DFT results

Compound	Symmetry	Case	Theory	Remark	Result	expt.
wurtzite AlN	P63mc	-1.5% biaxial strain in the (0001) plane, other dimensions held	PBE	-	mean NN distance 1.880 Å; shortest N–neighbor distance in the first coordination shell 1.880 Å; maximum first-shell N–neighbour separation r_max 1.900 Å	-
Sc3AlN4	Pm	under biaxial strain of -1% in the (010) plane	PBE	-	a-axis lattice constant 4.479 Å; lattice parameter b 3.621 Å; c-axis lattice parameter 6.259 Å; mass density 3.564 g/cm^3; mean NN distance 2.045 Å; shortest Sc–neighbor distance in the first coordination shell 2.055 Å	-
TiLi2Al	Fm-3m	-	LDA	-	density of states N(E) averaged over approximately E_F ± 0.2 eV 0.581 states/eV per atom; mean Fermi speed 3.308 10⁵ m/s	-
GeZr2O6	C222	-	rigid-ion Morse (force field)	-	mean atomic volume 24 Å3/atom	-
MgGeCS	Pmm2	-	rev-vdW-DF2	doubtful	m_h* (harmonic average over directions) 0.793 mₑ	-
delta-TiCu	-	+2.4% uniaxial strain parallel to [100]	r2SCAN	without LO-TO splitting	highest phonon wavenumber at q = 0 (without LO–TO splitting) 239 1/cm	-
ZrPN3	Amm2	-	GW (G0W0@PBEsol)	-	theoretical E_g 1.7 eV	-
SiO2	Ama2	+1% biaxial strain in the (100) plane	MACE-MPA-0 (machine-learned potential)	-	ΔE vs. the undeformed cell 0.610 meV atom⁻¹; ⟨σ_∥⟩ (tension positive) 0.624 GPa	-
GaN	P6_3/mmc	-	RPBE	doubtful	orientationally averaged electronic relative permittivity ε_r,∞ 9.705	GaN (hexagonal, P63mc): electronic permittivity 5.35 (298 K)
LiCu3Al4O8	C2	-	PBE0	-	theoretical E_g 3.6 eV	-
Fe2Co4PbSi	R-3m	under biaxial strain of -1% in the (0001) plane	PBE	-	net magnetization 1.2 μB/atom	-
Ba2SrTi3O9	P-3m1	-1% uniaxial strain parallel to [11-20]	MACE-MPA-0 (machine-learned potential)	-	mean atomic volume 13 Å3/atom	-